Q: What does rev-vdW-DF2 give for the reaction Rh(EtCp)(chd)* → Rh(cyclo[C(CHCH3)CHCHCHCH])(chd)* + H* on Rh(111) (chd: 1,3-cyclohexadiene)?
A: The C-H distance in the transition state (breaking bond) is 1.43 Å, the magnitude of the transition state's imaginary frequency (rigid slab) is 814 cm-1, the net Bader charge on the adsorbate in the transition state is 0.16 e and the zero-point correction to the forward barrier is -0.14 eV.

Task: estimate the GGA-PBEsol result for randomly placed Mo atoms on Al sites in Al8Mo3 (C2/m) (6.1 per 100 lattice sites, or 8% of the Al sites).
Answer: root-mean-square displacement of the atoms from their lattice sites 0.13 Å and largest principal strain against the perfect crystal at equal volume (in any cell, uncertain by up to 2 points) 2.1 %

Q: What does ωB97M-V//ωB97X-D3(BJ) give for gaseous HfCl3(NiPr2) (name: trichloro(diisopropylamido)hafnium)?
A: The change in the cation's energy on relaxing from the neutral's geometry is -0.50 eV.

Task: estimate the DFT-LDA result for polar orthorhombic (Pca21) Hf0.5Zr0.5O2 with Ti on 6.25% of the cation sites ((001) film at +1% biaxial strain, one quasi-random Hf15Zr15Ti2O64 cell, uniform polarization reversal with the polar and spacer layers swapping roles) (remark: not checked against measurements).
Answer: switching barrier 38.7 meV per formula unit, energy of the reversed state relative to the start, with the dopants left in place -0.1 meV per formula unit and spontaneous polarization (half the charge switched along c) 53.5 μC/cm²

Q: What does optB88-vdW on rev-vdW-DF2 geometries give for an ordered monolayer of the phosphonic acid C4H11O3P (R-PO(OH)2 → RPO3* + H2, R = butyl) on bare Ru(0001) (4.54 molecules per nm², 2 per cell) (remark: not checked against measurements)?
A: The reaction energy per molecule (from the uncoated surface and the gas, negative if favourable) is -2.40 eV.

Q: What does HSE give for the V_N–Ge_Si pair in beta-trisilicon tetranitride (P6₃/m) (charge -2, spin 1/2, on the N site with 3 Si at a mean 1.74 Å, about Cs symmetry, nucleus: N with 3 Si at 1.71 to 1.75 Å, 4.63 Å from the atom with the most spin, mean of 2 alike)?
A: The principal ¹⁴N hyperfine value (smallest in size) is 2.03 MHz, the principal ¹⁴N hyperfine value (middle in size) is 2.09 MHz, the principal ¹⁴N hyperfine value (largest in size) is 2.59 MHz and the core-polarization part of the isotropic ¹⁴N hyperfine coupling is -0.11 MHz.

Q: What does r2SCAN-D4//ωB97X-D3(BJ) give for the gas-phase ion-pair dissociation e⁻ + NbF₂Cl₃ → NbFCl₃⁺ + F⁻ + e⁻ (remark: not checked against measurements)?
A: The thermochemical threshold energy at 0 K is 9.39 eV.

Q: What does HSE06 ΔSCF on r2SCAN+rVV10 geometries give for an F atom (bonded to Si of the surface; one of 2 alike) of reacted XeF2 (split into Xe (with no bond to the surface) and 2 × F (on Si)) on Si(100)-(2×1):F with F–Si–Si–F dimers (coverage 0.85 per nm²) (remark: its lab check passed, but had no case like this; other products may be lower)?
A: The core-level F 1s binding energy (from the vacuum level of the adsorbate-free surface, calibrated to one measured line) is 692.07 eV.

Task: estimate the r2SCAN+rVV10 result for brookite-type TiO₂ in which silicon replaces 3 of the titanium atoms in 8 formula units (one quasi-random cell, stress-free) (remark: this method missed its lab check; these methods wrongly put other TiO2 phases below rutile; the brookite cell's phonons weren't tested).
Answer: energy relative to the rutile phase 14.2 meV per formula unit

Task: estimate the ωB97X-D3(BJ) result for the gas-phase reaction RuCp2 + Si(NH2)4 → Ru(NHSi(NH2)3)Cp + CpH (second reactant: a molecular model of an amino group; surface modeled: silicon nitride) (remark: the new group bends back onto the metal, which a surface may not allow).
Answer: Ru-N distance (new bond in the first product) 1.97 Å, Ru-N Mayer bond order (new bond in the first product) 0.68 and Hirshfeld charge on the Ru in the first product 0.30 e

Q: What does LAK on r2SCAN geometries give for an In atom (neighbours O at 2.09, 2.17, 2.17, 2.23 and 2.53 Å; H at 1.86 Å; nearest metal Zn at 3.01 Å; 1.86 Å from the defect) at an O vacancy holding one H (charge +1; as H on metal; the missing O was bonded to 2 In and 1 Zn; nearest metals In at 2.1 Å, In at 2.1 Å, Zn at 2.3 Å, Ga at 2.9 Å and Zn at 3.1 Å) in amorphous-phase InGaZnO₄ (remark: such values missed their lab check, which had only other elements; a learned potential made the glass; the structure isn't a minimum in HSE06)?
A: The quadrupole coupling C_Q of ¹¹⁵In is 202 MHz and the field-gradient asymmetry η is 0.76.

Task: estimate the HSE06 ΔSCF on r2SCAN+rVV10 geometries result for a surface Al atom (bonded to 3 O and H; 0.4 Å above the adsorbate-free surface's top heavy atom) beside intact adsorbed SiH2I2 on bare, unpassivated (0001) surface of the α polymorph of Al₂O₃ (coverage 0.73 per nm²) (remark: its lab check passed, but had no case like this; its calibration, in a metal, may not carry over; at best metastable, as a reacted form is lower).
Answer: core-level Al 2p3/2 binding energy (from the vacuum level of the adsorbate-free surface, calibrated to one measured line) 79.13 eV

Q: What does r2SCAN ΔSCF on r2SCAN+rVV10 geometries give for an O atom (bonded to V) of gaseous triisopropoxooxovanadium (VO(OiPr)3) (isolated molecule) (remark: its lab check passed, but lacked some of these elements)?
A: The core-level O 1s binding energy (from the vacuum level, calibrated to one measured line) is 536.43 eV, the core-level O 1s binding-energy shift (relative to O bonded to 2 H in gaseous H2O) is -3.47 eV, the initial-state part of the O 1s shift (relative to O bonded to 2 H in gaseous H2O) is -0.09 eV and the final-state (screening) part of the O 1s shift (relative to O bonded to 2 H in gaseous H2O) is -3.38 eV.

Task: estimate the r2SCAN-D4//ωB97X-D3(BJ) result for the F-loss channel forming SnF(OH)₂⁻ in DEA to gaseous SnF₂(OH)₂ (remark: not checked against measurements).
Answer: thermochemical threshold energy at 0 K 1.44 eV

Q: What does r2SCAN with HSE06 band edges give for interstitial Al in alpha-quartz SiO2 (P3221) (remark: a lower state may be missing; an unsure finite-size correction; such peaks were too low in GaN)?
A: The emission peak if radiative (electron capture at charge +3) is 2.41 eV.

Q: What does transition-state theory on optB88-vdW//r2SCAN+rVV10 (no better than guessing on published processes) give for the initial uptake of (cyclopentadienyl)tris(dimethylamido)hafnium after the inhibitor 1,3-dimethylimidazol-2-ylidene (100 Pa; a layer with a one-molecule gap in each cell wherever it stays) on clean (0001) surface of ruthenium in comparison with amorphous HfO₂ bearing 6.7 OH per square nanometer (precursor at 10 Pa) (remark: r2SCAN+rVV10 missed its lab check on sticking probabilities; first steps on ideal surfaces, not a film's selectivity; one patch of a glass that a learned potential made; this approach missed its lab check on selectivity; uptake on Ru(0001) is rough)?
A: The log10 of the uptake rate on Ru(0001) over that on HfO2 (150 °C) is -13.3, the log10 of the uptake rate on Ru(0001) over that on HfO2 (250 °C) is -12.8 and the log10 of the uptake rate on Ru(0001) over that on HfO2 (350 °C) is -12.5.

Q: What does r2SCAN+rVV10 give for the etch reaction ZnF2(s) + 2 pyridine(g) → ZnF2(py)2(g) (py = pyridine) of ZnF₂(s) (P42/mnm)?
A: The overall reaction energy per atom removed is 0.66 eV.

Task: estimate the r2SCAN+rVV10 result for the short-circuited Ti/wz-Al₀.₆₇Sc₀.₃₃N/Ti heterostructure with all layers (0001)-oriented (8 cation planes thick, ordered alloy with zigzag chains of the rarer cation, hcp Ti strained to fit the film, single domain, planes counted from the interface that the polarization points away from) (remark: not checked against measurements; an electrode reconstructed; an interface reacted).
Answer: mean cation Bader charge in cation plane 7 2.02 e and mean cation Bader charge in cation plane 8 0.01 e

Q: What does PBE0-D3(BJ)//ωB97X-D3(BJ) give for the gas-phase dissociative ionization e⁻ + Nb(NtBu)H3 → Nb(NtBu)H2⁺ (rearranged) + H + 2 e⁻ (remark: not checked against measurements; a ground state's spin is unsure)?
A: The thermochemical threshold energy at 0 K is 9.74 eV.

Task: estimate the a collision-limit estimate on r2SCAN-D4//PBE0-D3(BJ) result for the gas-phase reaction HfF2 → HfF + F (remark: not checked against measurements; spin-orbit coupling is treated only roughly; the program warned about an electronic state).
Answer: log10 of an upper bound on the high-pressure rate constant in s⁻¹ (200 °C) -57.4, log10 of an upper bound on the high-pressure rate constant in s⁻¹ (300 °C) -44.5 and log10 of an upper bound on the high-pressure rate constant in s⁻¹ (400 °C) -35.5

Q: What does r²SCAN give for dissolved Ni in Zr (P63/mmc) (remark: this method missed its lab check on differences between solutes)?
A: The equilibrium activation energy of diffusion by vacancies, from its most stable site is 2.88 eV.

Task: estimate the r²SCAN result for IrAl(110) (CsCl structure) capped with a thin layer of melt-quenched Ru (layer of 32 atoms per nm², mean of 2 samples, 101 Å² surface cell) (remark: not checked against measurements; a learned potential made the layer; so thin a layer can crystallize, which makes the result depend on the cell; a wider cell would probably scatter more).
Answer: fraction of reflected electrons that keep their in-plane wavevector 0.84 and fraction of electrons reflected into another band 0.05

Task: estimate the r²SCAN result for interstitial O in a non-crystalline In-Ga-Zn mixed oxide (In:Ga:Zn = 1:3:2 by moles of metal) (at a site where it rests at charge 0 as a peroxide ion, with O bonded to Zn at 1.98 Å, Zn at 2.07 Å, and O bonded to Ga at 1.85 Å, Ga at 2.13 Å) (remark: a learned potential made the glass; not checked against measurements, and a related check on crystals missed; the RPA puts such levels lower in energy; one site in one model; includes a lasting rearrangement of the glass).
Answer: transition level below conduction band (0/-2) 0.97 eV

Task: estimate the r2SCAN + Boltzmann transport with a constant relaxation time result for A15 Nb₃Pt (r2SCAN structure) (remark: this method missed its lab check on Hall coefficients for a constant mean free path; the lattice has imaginary phonons at 295 K in one or more functionals; the mean Hall coefficient's sign depends on the scattering that is assumed).
Answer: ordinary weak-field Hall coefficient at 295 K (negative if electron-like) 3.35 ×10⁻¹⁰ m³/C